Simulation summary

crystal; case; functional; remark; result
adsorbate-free Si(111)-2×2 with adatoms; "reaction SiCl4(g) → SiCl3* + Cl* (dissociative adsorption; SiCl3 goes to the Si rest atom and Cl to the Si adatom) at an adatom and the nearest rest atom (bare Si and bare Si), slab area 1.54 nm² per cell"; HSE06-D3(BJ)//r2SCAN+rVV10; "r2SCAN+rVV10 missed its lab check on barriers; the saddle may be that of another motion"; "energy barrier, largest rise from a minimum to a saddle point 0.30 eV; energy of the activated complex with the isolated reactants taken as zero -0.38 eV; reverse-direction barrier height, max rise from a minimum to a saddle 2.35 eV; overall barrier Eb (biggest climb from any state to a downstream state in the energy diagram) 0.30 eV"
unpassivated Ni(111) surface; reaction CoCp(CO)2 → Co(C5H5)(CO)* + CO* (dissociative adsorption), periodic surface cell, 0.83 nm²; rev-vdW-DF2//r2SCAN+rVV10; r2SCAN+rVV10 missed its lab check on barriers; "activation energy from the adsorbed state 0.06 eV; ΔE‡ measured from the infinitely separated reactants -2.35 eV; reverse barrier 0.60 eV"
hydroxylated α-cristobalite SiO₂(101) (single silanols, 4.9 OH/nm²); "reaction O-W(NtBu)2(NMe2)* + H → O-W(NtBu)2* + HNMe2 (ligand's removal by a hydrogen atom; following O-H* + W(NtBu)2(NMe2)2 → O-W(NtBu)2(NMe2)* + HNMe2; the grafted W is bonded to one O of the surface), slab area 1.63 nm² per cell"; HSE06-D3(BJ)//r2SCAN+rVV10; "not checked against measurements; the surface has already gained unpaired spins"; activation energy from the adsorbed state 0.41 eV
hydroxylated monoclinic HfO2(-111), with 2.3 terminal OH and 2.3 bridging OH per nm²; reaction O-H* + ZrBr4 → O-ZrBr3* + HBr (first ligand exchange), 1.31 nm² cell; r2SCAN+rVV10; "this method missed its lab check on barriers; a barrierless path may exist; a higher saddle may lie on the way; a lower path may exist; other bonds change too"; "activation energy from the adsorbed state 1.40 eV; energy of the activated complex with the isolated reactants taken as zero -1.60 eV; reverse barrier height measured from the adsorbed product state 0.29 eV"
otherwise Cl-passivated Ge(001)-2×1 surface; reaction CH3* + H* → CH4(g) (recombinative desorption) at the two atoms of one dimer (Ge-CH3 and Sn-H), periodic surface cell, 2.56 nm²; HSE06-D3(BJ)//r2SCAN+rVV10; "r2SCAN+rVV10 missed its lab check on barriers; the surface rearranged as it relaxed"; "ΔE‡ 1.94 eV; reverse reaction barrier relative to the adsorbed product state 1.54 eV"
otherwise clean InAs(001)-β2(2×4); "reaction H2(g) + CH3* → H* + CH4(g) (exchange with a surface group; the molecule's H atom bonds to the surface group's C atom, and the rest of the molecule stays on the surface) at a surface In atom at the trench's edge, a neighbouring As bears H, 2.96 nm² cell"; RPBE//r2SCAN+rVV10; not checked against measurements; "activation energy from the adsorbed state 1.52 eV; ΔE‡ measured from the infinitely separated reactants 1.58 eV; reverse reaction barrier relative to the adsorbed product state 1.52 eV; overall activation energy, largest rise from any state to a later one, with desorption included 1.58 eV"
ZnF₂ (110); "ligand transfer F* + AlCl(CH3)2 → Cl* + AlF(CH3)2, which hands Cl to a top Zn atom (originally bonded to 5 F; already with 1 Cl in place of as many F), 1.65 nm^2 surface supercell"; rev-vdW-DF2//r2SCAN+rVV10; "r2SCAN+rVV10 missed its lab check on barriers; a higher saddle may lie on the way; a lower path may exist; other bonds change too"; "barrier height measured from the initial state of the reaction path 0.35 eV; relative energy of the transition state, with the separated reactants as zero -1.35 eV; activation energy of the reverse reaction, measured from the adsorbed products 0.06 eV"
B- and P-doped silica glass with B:P:Si = 3:2:14 (simulated as Si₂₈B₆P₄O₇₅); reaction B-O + CH3OH → B-OCH3 + H-O of one molecule with one B-O bond, one typical scissile bond of 1.36 Å, first coordination shell of the attacked B: 3 O, of the leaving O: 1 B and 1 Si subtending 139°; PBE0-D3(BJ) on r2SCAN+rVV10 geometries; "barely checked against measurements; the glass is a bond-switching model; other bonds change too; probably about 0.2 eV too low, to judge by coupled cluster on molecules; includes the molecule's move from another atom, where it may react more easily"; ETS − E(lowest state of the molecule beside the bond) 1.71 eV
Ge(100)-2×1 with the dangling bond of every dimer atom saturated by one H; etch step (*Ge)2(*GeH)GeF + HF(g) → (*Ge)2GeF2 + *GeH2 (HF breaking the Ge-Ge dimer bond), supercell cross-section 1.28 nm²; rev-vdW-DF2//r2SCAN+rVV10; r2SCAN+rVV10 missed its lab check on barriers; activation energy from the adsorbed state 1.34 eV
hydroxylated wurtzite ZnO(0001) surface with a bridging OH density of 5.6 nm⁻²; reaction O-H* + Ga(NMe2)3 → O-Ga(NMe2)2* + HNMe2 (first ligand exchange), periodic surface cell, 1.08 nm²; rev-vdW-DF2//r2SCAN+rVV10; "r2SCAN+rVV10 missed its lab check on barriers; a higher saddle may lie on the way; a more strongly bound state lies off this path; the polar slab has an unscreened field"; activation energy from the adsorbed state 0.60 eV
GaN(0001), with OH on three in four of the top Ga atoms and H2O on the rest; etch step *Ga + *OH + HCl(g) + H2O(g) → *Ga-Cl + H2O(g) + H2O(g) (HCl turning OH into H2O, with H2O as the proton's relay), 1.05 nm² cell; RPBE//r2SCAN+rVV10; "not checked against measurements; a barrierless path may exist; the polar slab has an unscreened field; the saddle may be that of another motion; the surface is metastable, as it has a lower form"; "E_act relative to an intermediate state 0.56 eV; relative energy of the transition state, with the separated reactants as zero 0.01 eV; Ea,rev (from an intermediate) 0.34 eV"
a-Si:H (10% H, H₁₂Si₁₀₈ cell); reaction Si-H + H2S → Si-SH + H2 of one molecule with one Si-H bond, one bond chosen as typical (1.49 Å), attacked Si coordinated by 2 H and 2 Si, leaving H by 1 Si; rev-vdW-DF2 on r2SCAN+rVV10 geometries; "barely checked against measurements; a learned potential made the glass; probably about 0.2 eV too low, to judge by coupled cluster on molecules"; ETS − E(lowest state of the molecule beside the bond) 1.38 eV
amorphous La2Si2O7; reaction La-O + CH3OH → La-OCH3 + H-O of one molecule with one La-O bond, at the bond with the lowest transition state found; r2SCAN on r2SCAN+rVV10 geometries; "barely checked against measurements; a learned potential made the glass; probably about 0.2 eV too low, to judge by coupled cluster on molecules; the search is unsure in glasses with a metal; the molecule may have easier ways to react"; ETS − E(lowest state of the molecule beside the bond) 0.43 eV
H-precovered InN(0001̄); "reaction GaCl3(g) + H* → GaCl2* + HCl(g) (exchange with a surface group; the molecule's Cl atom bonds to the surface group's H atom, and the rest of the molecule stays on the surface) at a surface N atom, 75% H coverage of the top-layer atoms, lateral cell area 1.30 nm²"; RPBE//r2SCAN+rVV10; "not checked against measurements; the saddle may be that of another motion"; "activation energy from the adsorbed state 2.62 eV; ΔE‡ measured from the infinitely separated reactants 0.56 eV; reverse reaction barrier measured from an intermediate 0.16 eV; overall activation energy, largest rise from any state to a later one, with desorption included 2.62 eV"
clean InP(110); "etch step *In + *PH2 + HBr(g) → *In-Br + PH3(g) (HBr turning PH2 into PH3; once the site has reacted with 2 HBr), 1.47 nm^2 surface supercell"; r2SCAN+rVV10; "not checked against measurements; a lower path may exist; the reference surface relaxed to a lower form"; "activation energy from the adsorbed state 0.16 eV; relative energy of the transition state, with the separated reactants as zero -0.20 eV; activation energy of the reverse reaction, measured from the adsorbed products 1.64 eV"
amorphous HfSiO4; reaction Hf-O + CH3OH → Hf-OCH3 + H-O of one molecule with one Hf-O bond, at one 2.02 Å bond picked as typical, with the attacked Hf bonded to 6 O, and the leaving O to 3 Hf at angles of 113° and 147° to the bond; r2SCAN+rVV10; "barely checked against measurements; a learned potential made the glass; other bonds change too; probably about 0.2 eV too low, to judge by coupled cluster on molecules; the search is unsure in glasses with a metal; includes the molecule's move from another atom, where it may react more easily; the attacked bond doesn't fully break"; ETS − E(lowest state of the molecule beside the bond) 0.79 eV
adsorbate-free GaAs(110); "reaction AsH3(g) → AsH2* + H* (dissociative adsorption; AsH2 goes to the Ga atom and H to the As atom) at two top atoms that face each other across a trough (bare Ga and bare As), periodic surface cell, 1.35 nm²"; r2SCAN+rVV10; this method missed its lab check on barriers; "activation energy from the adsorbed state 0.44 eV; ΔE‡ measured from the infinitely separated reactants -0.22 eV; reverse barrier 0.23 eV"
(2×1) Si₀.₅Ge₀.₅(100) with one hydrogen atom chemisorbed on each atom of the surface dimers; etch step (*GeH)(*Si)2SiH + Cl2(g) → (*Si)2SiHCl + *GeHCl (Cl2 breaking the Si-Ge dimer bond), attack on the 2.46 Å bond of Si, initial distances to H, Si, Si and Ge of 1.49, 2.35, 2.36 and 2.46 Å respectively, 1.22 nm² slab cell; RPBE//r2SCAN+rVV10; "r2SCAN+rVV10 missed its lab check on barriers; a lower path may exist; for an etchant aimed at that atom, though a free one may go elsewhere; one random arrangement of the alloy"; "activation energy from the adsorbed state 0.39 eV; transition-state energy minus the sum of the isolated reactant energies 0.48 eV; overall forward barrier (maximum energy rise between any two states in reaction order) 0.48 eV"
β-Si₃N₄(0001) facet functionalized with F at 6.0/nm² and NH at 6.0/nm²; ligand transfer F* + Ga(NMe2)3 → NMe2* + GaF(NMe2)2, which hands NMe2 to a top Si atom (originally bonded to 3 N and 1 F), 1.50 nm^2 surface supercell; rev-vdW-DF2//r2SCAN+rVV10; r2SCAN+rVV10 missed its lab check on barriers; "activation energy from the adsorbed state 1.12 eV; relative energy of the transition state, with the separated reactants as zero 0.57 eV; activation energy of the reverse reaction, measured from the adsorbed products 0.79 eV; overall energy barrier, desorption included (largest energy rise from any state to any later state) 1.12 eV"
hydroxylated α-Al₂O₃ (0001) with a bridging OH density of 15.3 nm⁻²; "reaction O-H* + O-In(OH)2* → (O)2In(OH)* + H2O (condensation; following O-H* + InMe3 → O-InMe2* + CH4 and then O-InMe2* + H2O → O-InMe(OH)* + CH4 and then O-InMe(OH)* + H2O → O-In(OH)2* + CH4; the grafted In is bonded to one O and two OH of the surface), slab area 1.37 nm² per cell"; HSE06-D3(BJ)//r2SCAN+rVV10; not checked against measurements; "reaction barrier 0.78 eV; reverse barrier height measured from the adsorbed product state 0.13 eV; overall activation energy (maximum energy increase from any state to any later state, including desorption) 1.32 eV"
SnO₂ (amorphous); reaction Sn-O + H2 → Sn-H + H-O of one molecule with one Sn-O bond, at the bond giving the lowest saddle point located; PBE0-D3(BJ) on r2SCAN+rVV10 geometries; "barely checked against measurements; a learned potential made the glass; probably about 0.2 eV too low, to judge by coupled cluster on molecules; the search is unsure in glasses with a metal; reducing the cations instead may be far more favourable; the attacked bond doesn't fully break; the H passes by way of another atom"; ETS − E(lowest state of the molecule beside the bond) 0.17 eV
amorphous SiOₓ with x = 1.5 (modelled as Si44O66); reaction Si-Si + HCl → Si-Cl + H-Si of one molecule with one Si-Si bond, at the bond with the lowest transition state found; PBE0-D3(BJ) on r2SCAN+rVV10 geometries; "barely checked against measurements; the glass is a bond-switching model; probably about 0.2 eV too low, to judge by coupled cluster on molecules"; ETS − E(lowest state of the molecule beside the bond) 1.25 eV
hydroxylated β-Ga₂O₃(010) with 5.8 terminal and 5.8 bridging OH/nm²; reaction O-H* + GaMe2Cl → O-GaMeCl* + CH4 (first ligand exchange), periodic surface cell, 1.37 nm²; HSE06-D3(BJ)//r2SCAN+rVV10; "r2SCAN+rVV10 missed its lab check on barriers; a lower path may exist"; "activation energy from the adsorbed state 1.38 eV; ΔE‡ measured from the infinitely separated reactants -0.22 eV; reverse reaction barrier relative to the adsorbed product state 1.44 eV"
bare Co(0001); reaction AlCl3 → AlCl2* + Cl* (dissociative adsorption), 0.84 nm² cell; r2SCAN+rVV10; "this method missed its lab check on barriers; a barrierless path may exist; a higher saddle may lie on the way; the saddle covers only a later part of the step; the saddle may be that of another motion"; "forward barrier from the beginning of the reaction path 0.03 eV; ΔE‡ measured from the infinitely separated reactants -2.19 eV"
clean In₀.₅Ga₀.₅As(110) surface; "etch step *In + *AsH2 + HF(g) → *In-F + AsH3(g) (HF turning AsH2 into AsH3, with its F going to In; once the site has reacted with 2 HF), supercell cross-section 1.46 nm²"; rev-vdW-DF2//r2SCAN+rVV10; "not checked against measurements; a higher saddle may lie on the way; the alloy is an ordered stand-in; the barrier may be largely the molecule's release from another site; the saddle covers only a later part of the step"; "activation energy from the adsorbed state 0.46 eV; transition-state energy minus the sum of the isolated reactant energies -0.02 eV; overall activation energy (maximum energy rise from any state to any later state, desorption included) 0.80 eV"